Within HISS, Si dangling-bond defect of the Si_2O≡Si type near the interface of SiO2 on Si(001) (1.2 Å into the Si from interface 1, total charge 0, reaction: Si-H + HCl → Si-Cl + H2) (remark: one path at one site in one model; the reactants have a lower arrangement; not checked against measurements) is found to have a forward reaction barrier of 1.07 eV and an energy of reaction (final minus initial state) of -1.29 eV.